DFT results

## ZnTe (F-43m)
DFT-HSE06 results
theoretical energy band gap: 2.0 eV
observed: band gap 2.26 eV (cubic, 300 K)

## Co<sub>8</sub>IrRh (P3m1, #156)
DFT-PBE results
theoretical energy band gap: 0.0 eV

## GeHfO<sub>4</sub> (P2<sub>1</sub>/c, #14)
HSE06@PBE results
theoretical energy band gap: 4.1 eV

## Al8P2As3Sb3 (P3m1)
DFT-HSE06 results
theoretical energy band gap: 0.9 eV

## defect chalcopyrite Ga<sub>2</sub>Se<sub>4</sub>Zn, biaxially strained by -2% in the (001) plane
HSE06@PBE results
theoretical energy band gap: 2.4 eV
observed: unstrained Ga2Se4Zn (defect chalcopyrite, I-4): band gap 2.2 eV (298 K, approximate)

## Al<sub>5</sub>N<sub>6</sub>Y (P-3m1, #164)
GW (G₀W₀@PBE) results
theoretical energy band gap: 1.2 eV

## chalcopyrite As<sub>2</sub>BeSi (I-42d, #122)
HSE06@PBE results
theoretical energy band gap: 1.6 eV

## BaHfO<sub>6</sub>SrTi (Pmmm, #47)
DFT-PBE results
theoretical energy band gap: 2.4 eV

## HfO<sub>4</sub>Ti (P-4m2, #115), pressure: 5 GPa
DFT (LDA) results
theoretical energy band gap: 2.4 eV
observed: HfO4Ti (orthorhombic, Pbcn): optical gap 3.42 eV (film, annealed, indirect allowed transition, XPS Hf:Ti 0.38:0.62, optical absorption)

## Sb<sub>2</sub>Te<sub>3</sub>, isolated sheet
DFT-PBE results
theoretical energy band gap: 0.7 eV

## Al<sub>2</sub>Co<sub>3</sub>Ni<sub>3</sub> (P-6m2, #187)
DFT-r2SCAN results
theoretical energy band gap: 0.0 eV

## cubic perovskite BaO<sub>3</sub>Ti, shear strain of +5.4% between the [001] and [110] directions
GW (G₀W₀@PBE) results
theoretical energy band gap: 2.9 eV
observed: unstrained BaO3Ti (Pm-3m): band gap 3.41 eV (thermal gap from high-temperature equilibrium conductivity (above 600 C), conductivity minimum vs PO2)

## O<sub>4</sub>SnV (Cmmm, #65), shear strain of +3.6% between the [100] and [001] directions
PBE+U results
theoretical energy band gap: 1.9 eV

## GeO<sub>8</sub>Si<sub>3</sub> (C2, #5), -1.5% uniaxial deformation along [010]
RPBE results
theoretical energy band gap: 4.5 eV

## Li<sub>2</sub>O<sub>3</sub>V (Cc, #9), alternating spin-up and spin-down (100) planes
r2SCANh results
theoretical energy band gap: 2.1 eV

## Al<sub>3</sub>AsP<sub>2</sub> (Imm2, #44)
DFT-PBEsol results
theoretical energy band gap: 1.3 eV